DFT results

HSE run on InAl3P3Sb in Cm finished: calculated band gap = 1.1 eV
GGA-PBEsol run on CaAuBi in F-43m, (110) surface, 4.8 Å film finished: work function = 3.2 eV
GGA-PBEsol run on (1 1 0) Sc₄FeGa₃ surface in P4/mmm, 6.8 Å thin film finished: work function = 4.0 eV
r2SCAN+rVV10 run on Hf13Re2Te10 in C2/m, middle pair finished: density of states within about 0.4 eV of the Fermi level = 0.430 states/eV per atom
MVS run on Y2Rh5P2 in P4/mmm, neutral H interstitial, 36-atom cell finished: density of states within about 0.4 eV of the Fermi level = 0.452 states/eV per atom
r2SCAN+rVV10 run on Ag4BiSb in F-43m, neutral Bi-on-Sb antisite, 48-atom cell (remark: doubtful) finished: density of states within about 0.4 eV of the Fermi level = 0.390 states/eV per atom
HSEsol+SOC run on (0 1 0) Zr₂NiCu surface in P2₁/m, 8.3 Å thin film finished: work function = 3.9 eV
HSE run on Ca₂ZnSn in P4/mmm, neutral calcium-site vacancy, supercell size: 32 atoms finished: density of states within about 0.4 eV of the Fermi level = 0.298 states/eV per atom
GGA-PBEsol run on Sr3Pd4Bi2Sb2 in P-3m1, neutral Pd vacancy (8-fold site), 44-atom cell, from the pure elements finished: defect formation energy = 0.7 eV
GGA-PBEsol run on Cs₂LiCrI₆ in P-3m1, selenium-for-iodine substitution, substituted fraction x = 1/18 (remark: doubtful) finished: calculated widest gap near the Fermi level = 0.558 eV
WC run on Y₄N₂STeSe in Cm finished: hole mass (harmonic mean over directions) = 0.398 m_e
HSE run on InTe in Fm-3m, Pb substituting for In, 1 in 16 finished: substitution energy = 0.0 eV
GGA-PBEsol run on RuOsTe₂Se₂ in C2 finished: energy of mixing from OsTeSe and RuTeSe in the P2/m structure = -0.761 meV/atom
HSE run on Mn2Fe2Co in Fmmm, (010) surface, 7.9 Å film (remark: doubtful) finished: work function = 4.7 eV
r²SCAN run on TaIr₂ in Pnma, niobium-for-tantalum substitution, substituted fraction x = 1/8 finished: substitution energy = 0.2 eV
HSE run on La3Co2Ge4 in C2/m, Bi substituting for Ge (3-fold site), 1 in 12 finished: density of states within about 0.4 eV of the Fermi level = 0.403 states/eV per atom